Computed values

the reaction CH3CH2OH* → CH2CH2OH* + H* on Mo(110) precovered with 1.8 CH2CHCHCH2 per nm², 1.12 nm² cell by RPBE//rev-vdW-DF2 (remark: not checked against measurements; the layer has a lower arrangement that the search missed) => reaction energy with each species adsorbed separately -0.05 eV
otherwise H-saturated Si(001)(2×1) containing rebonded SB steps, reaction CH3* + H* → CH4(g) (recombinative desorption) at two neighbouring rebonded atoms at a step's foot (Si-CH3 and Ge-H), 4.73 nm² surface cell by RPBE//r²SCAN+rVV10 (remark: not checked against measurements; a state with two lone dangling bonds may have a lower, spin-polarized form) => energy change of reaction, final state = separated products 1.34 eV, surface reaction energy excluding product desorption 1.42 eV, desorption energy of the gaseous product -0.08 eV
the reaction CH4* → CH3* + H* on Si-terminated IrSi(011) (axes b < a < c) precovered with 8.9 CH3 per nm², 1.57 nm² cell by rev-vdW-DF2 (remark: not checked against measurements; the layer rearranges into a lower form than its reference; the layer has a lower arrangement that the search missed) => reaction energy with each species adsorbed separately 0.50 eV
the reaction Ni(iPr-amd)2* → Ni(iPr-amd)* + iPr-amd* on Al-terminated Ni2Al3(10-11), iPr-amd: N,N'-diisopropylacetamidinate by rev-vdW-DF2 (remark: this method puts whole depositions too far uphill) => reaction energy with each species adsorbed separately -1.27 eV
CH3OH* dissociation to CH3O* + H* on CH3/Ru(0001) with 5.9 CH3 species/nm², surface cell area 1.02 nm² by optB88-vdW//rev-vdW-DF2 (remark: not checked against measurements) => reaction energy with each species adsorbed separately -0.59 eV
surface reaction MoO2Br2* + SiCl3* → MoO2Br* + SiBrCl3* on the mixed Mo/Si-terminated (110) surface of tetragonal MoSi2 by RPBE//rev-vdW-DF2 (remark: this method puts whole depositions too far uphill) => reaction energy with each species adsorbed separately 0.43 eV
AlN(0001) with H background coverage around the reaction site, reaction OH* + H* → O* + H2(g) (elimination from an adsorbed fragment; the group's H leaves with the other site's H, and its O atom bonds to that site) at two neighbouring top atoms (Al-OH and Al-H), 3/4 ML H, 1.00 nm² supercell by HSE06-D3(BJ)//r²SCAN+rVV10 (remark: not checked against measurements; the initial surface has a lower form; the surface rearranged as it relaxed) => energy change of reaction, final state = separated products 0.26 eV, surface reaction energy excluding product desorption 0.05 eV
amorphous-phase HfF4, ligand transfer F* + Sn(acac)2 → acac* + SnF(acac), which hands acac to a top Hf atom (originally bonded to 6 F), 1.39 nm² surface cell by ωB97M-V//r²SCAN+rVV10 (remark: not checked against measurements; one site of one small amorphous model) => E_rxn, isolated reactants to isolated products -1.15 eV
scission of CHCC* into CH* and C2* on Al-terminated ZrAl3 (110) in the D0₂₃ (ZrAl3-type) structure by RPBE//rev-vdW-DF2 (remark: not checked against measurements) => reaction energy with each species adsorbed separately 0.62 eV
amorphous phase of Zr2Al2O7, reaction Zr-O + HBr → Zr-Br + H-O of one molecule with one Zr-O bond, at one representative 2.11 Å Zr–O bond, attacked Zr coordinated by 7 O, leaving O by 1 Al and 2 Zr at 107° and 115° to that bond by r²SCAN on r²SCAN+rVV10 geometries (remark: the same calculation in r2SCAN+rVV10 missed its lab check on reaction energies; a learned potential made the glass; other bonds change too; the search is unsure in glasses with a metal; the molecule falls apart with no barrier; the attacked bond doesn't fully break) => overall reaction energy from the free gas molecule and guest-free glass to the product (negative if downhill) 3.33 eV
bond cleavage in CH3CH2OH* yielding CH3CHOH* and H* on the (111) facet of Rh after preadsorption of 1.9 C5H4Et per nm², surface cell area 1.57 nm² by RPBE//rev-vdW-DF2 (remark: not checked against measurements) => reaction energy with each species adsorbed separately 0.03 eV
otherwise uncovered (110) surface of AlAs, reaction Ga(C2H5)2* → GaC2H5* + H* + C2H4(g) (β-hydride elimination; the group's β H atom goes to a surface Al atom that is three or more bonds from its site) at two bonded surface atoms (Al-H and As-Ga(C2H5)2), 1.36 nm² surface cell by HSE06-D3(BJ)//r²SCAN+rVV10 (remark: not checked against measurements) => energy change of reaction, final state = separated products 1.50 eV, surface reaction energy excluding product desorption 0.84 eV, desorption energy of the gaseous product 0.66 eV
the reaction SiH3CH3* → CH3* + SiH3* on Si-terminated Mo3Si(110) precovered with 8.9 Si per nm², 1.35 nm² cell by RPBE//rev-vdW-DF2 (remark: not checked against measurements) => reaction energy with each species adsorbed separately -0.93 eV
loss of one H atom from adsorbed AlHCl2 to the Al/Ru-terminated RuAl(110) surface, leaving AlCl2* and H* by r²SCAN+rVV10//rev-vdW-DF2 (remark: this method puts whole depositions too far uphill; the slab's lower magnetic state isn't used) => reaction energy with each species adsorbed separately 0.05 eV
elementary step AlH(CH3)2Cl(ads) + Cu(ads) → AlH(CH3)Cl(ads) + Cu(CH3)(ads) on θ-CuAl2(101) (Al/Cu termination) by optB88-vdW//rev-vdW-DF2 (remark: this method puts whole depositions too far uphill; a bond is so stretched that an adsorbate may be little more than its pieces) => reaction energy with each species adsorbed separately 0.24 eV
surface step CHCCCHCCHO* + O* → CHCCCHCCO* + OH* on the (100) face of iridium by rev-vdW-DF2 (remark: not checked against measurements) => reaction energy with each species adsorbed separately -0.12 eV
the reaction CO2* → CO* + O* on Ni/Si-terminated NiSi(111) precovered with 8.6 CO per nm², 1.16 nm² cell by optB88-vdW//rev-vdW-DF2 (remark: not checked against measurements; the layer rearranges into a higher form than its reference, and a lower one may exist; the surface itself rearranges) => reaction energy with each species adsorbed separately -0.38 eV
reaction Rh(PF3)* → Rh* + PF3* on Si-terminated MnP-type RhSi(011) (axes b < a < c) precovered with 15.2 Si per nm², surface cell area 1.58 nm² by rev-vdW-DF2 (remark: this method puts whole depositions too far uphill) => reaction energy with each species adsorbed separately 1.44 eV
amorphous InGaZnO4, reaction Zn-O + H2S → Zn-SH + H-O of one molecule with one Zn-O bond, at one 2.06 Å bond picked as typical, with the attacked Zn bonded to 5 O, and the leaving O to 1 Ga, 1 Zn and 2 In at angles of 95°, 104° and 125° to the bond by r²SCAN+rVV10 (remark: this method missed its lab check on reaction energies; a learned potential made the glass; other bonds change too; the search is unsure in glasses with a metal; the molecule falls apart with no barrier; includes a lasting rearrangement of the glass) => overall reaction energy from the free gas molecule and guest-free glass to the product (negative if downhill) 1.59 eV
Ti(0001) whose terrace holds 3.4 Br atoms per nm², etch step *TiBr3 + *Br → TiBr4(g) (the Ti is an adatom, and takes Br from the terrace), 1.19 nm² surface cell by RPBE//r²SCAN+rVV10 (remark: not checked against measurements; its electronic state is in doubt; r2SCAN+rVV10's magnetism here may be an artefact; the initial surface has a lower form) => ΔE_rxn including desorption of the products 3.60 eV, reaction energy excluding product desorption 0.12 eV
the reaction CH2N(CH2)CH2* → CH2NCH2* + CH2* on Al/Cu-terminated η2-CuAl(001) (axes b < c < a) by rev-vdW-DF2 (remark: not checked against measurements) => reaction energy with each species adsorbed separately -0.52 eV
amorphous SiOₓ with x = 1.75 (modelled as Si40O70), reaction Si-O + HCl → Si-Cl + H-O of one molecule with one Si-O bond, at one 1.63 Å bond picked as typical, with the attacked Si bonded to 4 O, and the leaving O to 2 Si at an angle of 137° to the bond by rev-vdW-DF2 on r²SCAN+rVV10 geometries (remark: the same calculation in r2SCAN+rVV10 missed its lab check on reaction energies; the glass is a bond-switching model) => overall reaction energy from the free gas molecule and guest-free glass to the product (negative if downhill) 0.89 eV
clean (001) facet of m-WO3, etch step *OH + *OH → *O + H2O(g) (H2O forming from OH and a neighbouring OH; once the site has reacted with 2 HF), 1.08 nm² surface cell by HSE06-D3(BJ)//r²SCAN+rVV10 (remark: not checked against measurements; the initial surface may have a lower form) => ΔE_rxn including desorption of the products 1.64 eV, reaction energy excluding product desorption -0.38 eV
hydroxylated β-Ga2O3(010), with 5.8 terminal OH and 5.8 bridging OH per nm², reaction O-H* + Ga(acac)3 → O-Ga(acac)2* + Hacac (first ligand exchange), 1.37 nm² cell by ωB97M-V//r²SCAN+rVV10 (remark: not checked against measurements) => energy of reaction between isolated reactants and isolated products -0.05 eV, reaction energy at the most stable site found, from separated reactants to separated products -0.95 eV, product-complex energy relative to the separated reactants (products adsorbed, not yet desorbed) -1.13 eV, desorption energy of the gaseous product 1.09 eV